Calculated properties

crystal, space group, method, remark, result
Fm-3m Ag(110) on F-43m BeTe(110), -, r2SCAN+rVV10, this method failed a lab check: work of separation, work of separation 0.773 J/m2
interface of AlxGa1−xP (x = 0.0625) with GaAs1−xPx (x = 0.625) on a (001) GaP substrate, -, HSE06 + spin-orbit coupling, -, CBM of GaAs0.375P0.625 relative to Al0.0625Ga0.9375P 0.0146 eV; VBM of Al0.0625Ga0.9375P relative to GaAs0.375P0.625 -0.350 eV; calculated bandgap of Al0.0625Ga0.9375P 2.22 eV; calculated bandgap of GaAs0.375P0.625 1.89 eV
Pnma GeSe(100) on P63/mmc BaNiO3(10-10), -, r2SCAN+rVV10 with HSE06 band edges, -, VBM of GeSe relative to BaNiO3 0.990 eV; CBM of GeSe relative to BaNiO3 -0.875 eV
tetragonal CdZnTe2 (100) [zincblende (110)]/cubic CdTe (110) junction, -, r2SCAN+rVV10 with HSE06 band edges, -, VBM of CdZnTe2 relative to CdTe 0.0826 eV; CBM of CdZnTe2 relative to CdTe 0.321 eV
tetragonal Ba2ZnN2 (110)/cubic ZnTe (110) junction, -, r2SCAN+rVV10 with HSE06 band edges, -, VBM of Ba2ZnN2 relative to ZnTe -0.0881 eV; CBM of Ba2ZnN2 relative to ZnTe -0.938 eV
"NiSi/Si (100) Schottky junction, with interfacial Al", -, r2SCAN with HSE06 band edges, this method failed a lab check: a barrier's change on adding atoms, electron barrier height 0.561 eV; hole barrier height 0.558 eV
interface of AlAs1−xSbx (x = 0.0625) with Al0.875Ga0.125As0.25P0.5625Sb0.1875 on a (001) AlAs0.875P0.125 substrate, -, HSE06 + spin-orbit coupling, -, CBM of Al0.875Ga0.125As0.25P0.5625Sb0.1875 relative to AlAs0.9375Sb0.0625 -0.115 eV; VBM of AlAs0.9375Sb0.0625 relative to Al0.875Ga0.125As0.25P0.5625Sb0.1875 -0.0484 eV; calculated bandgap of AlAs0.9375Sb0.0625 1.76 eV; calculated bandgap of Al0.875Ga0.125As0.25P0.5625Sb0.1875 1.60 eV
cubic AuZn (110) grown on cubic La2O3 (110), -, r2SCAN+rVV10, -, closest atomic contact across the interface 1.92 angstrom; potential step due to the interface dipole 2.75 eV
"3C-Ag (111)/cubic ZrO2 (110) interface, coincidence cell 2", -, r2SCAN+rVV10 with HSE06 band edges, this method failed a lab check: a barrier's change between two metals on one substrate, electron barrier height 1.90 eV; hole barrier height 3.10 eV
W/CdSe (10-10) Schottky junction, -, r²SCAN, -, interfacial energy γ 1.63 J/m2
orthorhombic PdGe (111)/orthorhombic BaMgF4 (010) interface, -, r2SCAN+rVV10 with HSE06 band edges, this method failed a lab check: a barrier's change between two metals on one substrate, electron barrier height 3.61 eV; hole barrier height 5.85 eV
hexagonal SrIn2P2 (10-10)/tetragonal BaTiO3 (210) junction, -, r2SCAN+rVV10 with HSE06 band edges, -, VBM of SrIn2P2 relative to BaTiO3 3.46 eV; CBM of SrIn2P2 relative to BaTiO3 1.18 eV
GaN–a-BaO interface, -, r2SCAN with hybrid band edges, a learned potential made the glass; this method failed a lab check: barrier for electrons, CBM of BaO relative to GaN 0.654 eV
LuNiAl, P-62m, r²SCAN, -, first-stage gravimetric Al uptake capacity 10.4 %
Zn8TeSe7, P-4m2, HSE06, -, calculated band gap including spin-orbit coupling 2.06 eV
cubic TiW (110) [bcc (110)] grown on zinc-blende BN (110), -, r2SCAN+rVV10, this method failed a lab check: work of separation, work of separation 3.60 J/m2
trigonal ZrS2 (0001) grown on cubic CeO2 (111), -, r2SCAN+rVV10, -, work of separation 0.434 J/m2; closest atomic contact across the interface 3.30 angstrom; potential step due to the interface dipole -0.450 eV
Cu (111) on Bi2O3 (−101), -, r2SCAN+rVV10, -, interfacial spacing d 1.76 angstrom
rhombohedral AlF3 (10-14)/orthorhombic Ag2GeO3 (001) junction, -, r2SCAN+rVV10 with HSE06 band edges, -, VBM of AlF3 relative to Ag2GeO3 -4.66 eV; CBM of AlF3 relative to Ag2GeO3 4.85 eV
sulvanite-type Cu3VSe4 (100)/zinc-blende BN (100) junction, -, r2SCAN+rVV10 with HSE06 band edges, -, VBM of Cu3VSe4 relative to BN 0.869 eV; CBM of Cu3VSe4 relative to BN -3.23 eV
rhombohedral Bi (01-12) grown on hexagonal Co (10-11), -, r2SCAN+rVV10, -, work of separation 2.13 J/m2; closest atomic contact across the interface 2.68 angstrom; ΔΦ (Bi relative to Co) -0.749 eV
fcc Cu (100) grown on inverse perovskite Ti3AlN (100), -, r2SCAN+rVV10, -, work of separation 3.15 J/m2; closest atomic contact across the interface 2.40 angstrom; ΔΦ (Cu relative to Ti3AlN) 0.476 eV
F-43m BeTe(110) on Pnma LaInO3(100), -, r2SCAN+rVV10 with HSE06 band edges, -, VBM of BeTe relative to LaInO3 2.09 eV; CBM of BeTe relative to LaInO3 0.127 eV
FeN, F-43m, r²SCAN, -, formation enthalpy -0.15 eV/atom
"Pm-3m HoMg(100) on Fm-3m TaN(100), fit 2", -, r2SCAN+rVV10, -, work of separation 2.57 J/m2; closest atomic contact across the interface 2.16 angstrom; ΔΦ (HoMg relative to TaN) -0.0871 eV
"3C-Ag (111)/M-GdNbO4 (22-1) interface, coincidence cell 4", -, r2SCAN+rVV10 with HSE06 band edges, this method failed a lab check: a barrier's change between two metals on one substrate; 4f levels left out, electron barrier height 1.40 eV; hole barrier height 3.79 eV
a-HfO2–BaSi3 interface, -, r2SCAN with HSE06 band edges, a learned potential made the glass; doubtful, hole barrier height 4.59 eV
"Fm-3m Cu(110) on Pbcn CaNb2O6(010), fit 2", -, r2SCAN+rVV10 with HSE06 band edges, this method failed a lab check: a barrier's change between two metals on one substrate, electron barrier height 1.16 eV; hole barrier height 4.12 eV
β-Al0.25In0.25Ga1.5O3/β-Al1.5In0.5O3 on β-Ga2O3(010), -, a dielectric-dependent hybrid + spin-orbit coupling, this method failed a lab check: barrier for holes, VBM of β-Al0.25In0.25Ga1.5O3 relative to β-Al1.5In0.5O3 0.256 eV
tetragonal SnO (001)/cubic CdS (100) junction, -, r2SCAN+rVV10 with HSE06 band edges, -, VBM of SnO relative to CdS 1.01 eV; CBM of SnO relative to CdS -0.858 eV
cubic LaRh2 (111)/monoclinic InTaO4 (010) interface, -, r2SCAN+rVV10 with HSE06 band edges, this method failed a lab check: a barrier's change between two metals on one substrate, electron barrier height 1.52 eV; hole barrier height 3.83 eV
hexagonal PbI2 (0001) grown on cubic CdS (110), -, r2SCAN+rVV10, -, work of separation 0.219 J/m2; closest atomic contact across the interface 3.42 angstrom; potential step due to the interface dipole -0.376 eV